* MoSi2 (molybdenum disilicide) (I4/mmm), cleavage fracture on a (001) plane decorated with Se_Si substitutional defects, C11b structure, 2.44 Se per nm² or 1 per 4 primitive cells of the plane, neutral cell, cut between atomic planes 1.33 Å apart, with Si outermost on both sides: RPBE on rescaled r2SCAN geometries (remark: not checked against measurements) change in relaxed work of separation per Se atom (bulk-to-surface segregation energy, negative if embrittling) -2.76 eV, relative change in relaxed work of separation with respect to the pure crystal -24.4 %, energy per unit cross-sectional area to cleave into two relaxed surfaces 3.29 J m-2